Simulation summary

Crystal; Space group; Method; Result
trigonal Cl6NaThTl; P-31c; r2SCAN shifted to the HSE06 gap+SOC; "refractive index n (λ → ∞) 1.73; electronic part of the relative permittivity (ε_el) 2.98; real part of the complex refractive index at 589 nm 1.76; long-wavelength birefringence 0.008; Δn(589 nm) 0.008; Abbe no. 34"
tetragonal CdCl6CrCs2; I4/mmm; r2SCAN+U+rVV10 shifted to the HSE06 gap; "refractive index n (λ → ∞) 1.83; electronic part of the relative permittivity (ε_el) 3.33; real part of the complex refractive index at 589 nm 1.92; long-wavelength birefringence 0.086; Δn(589 nm) 0.196; energy at which direct absorption first reaches 1 per micrometre 2.52 eV"
rhombohedral Br8Na2V3; R-3m; r2SCAN+U+rVV10 shifted to the HSE06 gap; "refractive index n (λ → ∞) 1.84; electronic part of the relative permittivity (ε_el) 3.38; real part of the complex refractive index at 589 nm 1.87; long-wavelength birefringence 0.024; Δn(589 nm) 0.027; Abbe no. 33"
monoclinic Ho2Li3Se6Tb; C2/m; r2SCAN shifted to the HSE06 gap; "refractive index n (λ → ∞) 2.47; electronic part of the relative permittivity (ε_el) 6.10; real part of the complex refractive index at 589 nm 2.64; long-wavelength birefringence 0.109; Δn(589 nm) 0.150; energy at which direct absorption first reaches 1 per micrometre 3.51 eV"